{"formula": "organosilicate glass (SiCOH) with 25% of its bridges as Si-CH2-Si (Si32C16O48H32 model)", "case": "reaction Si-C + HF → Si-F + H-C of one molecule with one Si-C bond, scissile bond of 1.85 Å chosen to give a low-energy transition structure, attacked Si center bearing 2 O and 2 C, departing C bearing 2 H and 2 Si, angled 107°, 108° and 120° from that bond", "xc": "PBE0-D3(BJ) on r²SCAN+rVV10 geometries", "remark": "the same calculation in r2SCAN+rVV10 missed its lab check on reaction energies; the glass is a bond-switching model", "E(product) − E(empty glass) − E(free molecule) [eV]": -1.44}